Computed values

* HfPd3Zn2 intermetallic (P4/mmm), on the lattice of NbPd3Zn2: r2SCAN resistivity from phonons at 300 K (in the basal plane) 13.77 μΩ cm, resistivity from phonons at 300 K (along c) 11.21 μΩ cm, electron-phonon coupling constant λ 0.375, electrons' mean free path at 300 K 11.01 nm
* sodium silver gallium telluride (NaAgGa2Te4) (I-4), -2.25% biaxial strain in the (001) plane, other dimensions held: PBEsol energy relative to the unstrained cell 8.702 meV/atom, mean in-plane stress, positive in tension -2.063 GPa
* cadmium zinc telluride (Cd2ZnTe3) (P3m1), +1% biaxial strain in the (0001) plane: HSE06 theoretical smallest direct gap 1.534 eV, energy relative to the unstrained cell 1.573 meV/atom, mean in-plane stress, positive in tension 0.750 GPa
* V3CrMo intermetallic (Cmcm): r²SCAN-L volume 13.4 Å³ per atom